{"formula": "MgNi₅P₂(010) surface", "sg": "Immm, orthorhombic", "case": "12.7 Å thick layer", "xc": "BEEF-vdW", "WF [eV]": 4.36}
{"formula": "Hf₂MoSi₂", "sg": "P4/mbm, tetragonal", "xc": "r²SCAN", "bulk modulus [GPa]": 183}
{"formula": "PbRuO₃", "sg": "P2₁/m, monoclinic", "xc": "GGA-PBEsol", "remark": "doubtful", "directional harmonic mean hole mass ⟨1/m_h*⟩⁻¹ [m0]": 1.720}
{"formula": "Li4SrBi2", "sg": "R-3m", "case": "(10-10) surface, 4.1 Å film", "xc": "rev-vdW-DF2", "remark": "doubtful", "WF [eV]": 2.89}
{"formula": "ScIr₂Ga₄(0001) surface", "sg": "R-3m, rhombohedral", "case": "6.9 Å thick layer", "xc": "r²SCAN", "remark": "doubtful", "WF [eV]": 4.36}
{"formula": "RuIrCu(110) surface", "sg": "P4/nmm, tetragonal", "case": "7.6 Å thick layer", "xc": "HSE06", "remark": "doubtful: it includes the strain energy of another functional's geometry", "surface energy [J m⁻²]": 2.81}
{"formula": "Ir3Cu4Al3", "sg": "P2/m", "case": "(100) surface, 22.5 Å film", "xc": "GGA-PBEsol", "electronic density of states near the Fermi level (within about 0.2 eV) [states/eV per atom]": 0.487}
{"formula": "Ag₂Zn₈Ga(001) surface", "sg": "C2/m, monoclinic", "case": "12.7 Å thick layer", "xc": "HISS", "electronic density of states near the Fermi level (within about 0.2 eV) [states/eV per atom]": 0.224}
{"formula": "Zr₄N", "sg": "Cmce, orthorhombic", "xc": "r2SCAN+rVV10", "electronic density of states near the Fermi level (within about 0.2 eV) [states/eV per atom]": 0.651}
{"formula": "Ag2S3", "sg": "Fdd2", "case": "(100) surface, 6.0 Å film", "xc": "r²SCAN", "electron affinity (EA) [eV]": 4.66}
{"formula": "Pd₂In₃", "sg": "P-3m1, trigonal", "case": "Sb(In) center (11-fold site), 1 out of 18", "xc": "HISS", "remark": "doubtful", "electronic density of states near the Fermi level (within about 0.4 eV) [states/eV per atom]": 0.236}
{"formula": "ordered Mg₀.₅Zn₀.₅Hf₂(110) surface", "sg": "P4/mmm, tetragonal", "case": "8.9 Å thick layer", "xc": "MACE-MPA-0 (machine-learned potential)", "surface energy [J m⁻²]": 1.57}
{"formula": "Nb₃W₄Mo(110) surface", "sg": "P4mm, tetragonal", "case": "4.5 Å thick layer", "xc": "r²SCAN", "WF [eV]": 4.49}
{"formula": "TaSn₂S₂Se₄", "sg": "P3m1, trigonal", "case": "N(S) center (next to 3 Ta), 1 out of 8", "xc": "mBEEF", "remark": "doubtful: it includes the strain energy of another functional's geometry", "ΔE_sub [eV]": 0.29}
{"formula": "TaMn4Ru", "sg": "F-43m", "xc": "r²SCAN", "remark": "doubtful: the average over energy may be far from the value at the Fermi level itself, and can even change the other way", "electronic density of states near the Fermi level (within about 0.4 eV) [states/eV per atom]": 1.115}
{"formula": "Ir₃Zn₇", "sg": "C2/m, monoclinic", "xc": "HSE06", "remark": "doubtful: it includes the strain energy of another functional's geometry", "formation energy [eV atom⁻¹]": -0.27}
{"formula": "HfZrSn(100) surface", "sg": "Pnma, orthorhombic", "case": "11.7 Å thick layer", "xc": "r²SCAN", "mean nearest-neighbour distance [Å]": 2.961, "slab thickness d between the centres of the outermost atoms [Å]": 10.34, "closest atom–atom distance [Å]": 2.897}
{"formula": "Ca₂RhAl₃(10-10) surface", "sg": "P6₃/mmc, hexagonal", "case": "14.4 Å thick layer", "xc": "HSE12s", "WF [eV]": 2.94}
{"formula": "Co₂FeSi", "sg": "Fm-3m, cubic", "case": "Sn(Fe) center, dopant: Sn, 25%", "xc": "GGA-PBEsol", "electronic density of states near the Fermi level (within about 0.4 eV) [states/eV per atom]": 0.924, "spin polarization near the Fermi level [%]": -55.77, "net μ_spin per cell [μB]": 17.19, "highest spin magnetic moment among all atomic sites [μB]": 2.813}
{"formula": "Ca₂ScAg₃", "sg": "P4/mmm, tetragonal", "case": "Scᵢ⁰ center, 24 atoms per supercell, pure elements as reference", "xc": "GGA-PBEsol", "ΔE_f [eV]": 2.76}
{"formula": "YNp₃H₈", "sg": "Pm-3m, cubic", "xc": "GGA-PBEsol", "spin polarization near the Fermi level [%]": 71.78, "Voigt–Reuss–Hill shear modulus [GPa]": 34.12, "Young's modulus (Voigt–Reuss–Hill average) [GPa]": 90.18, "highest zone-center phonon frequency of the computed cell [cm^-1]": 1129, "highest spin magnetic moment among all atomic sites [μB]": 2.977, "energy of mixing ΔE_mix (reference states: NpH₂ and YH₂, both in space group Fm-3m) [meV/atom]": -0.530}
{"formula": "CaYSeS(11-20) surface", "sg": "R3m, rhombohedral", "case": "9.9 Å thick layer", "xc": "r²SCAN", "WF [eV]": 2.29}
{"formula": "Pt2GaSi", "sg": "P21/m", "case": "neutral Si vacancy, 32-atom cell", "xc": "GGA-PBEsol", "electronic density of states near the Fermi level (within about 0.4 eV) [states/eV per atom]": 0.315}
{"formula": "SrAuAg", "sg": "Pnma, orthorhombic", "xc": "SG4", "remark": "doubtful: it includes the strain energy of another functional's geometry", "formation energy [eV atom⁻¹]": -0.44}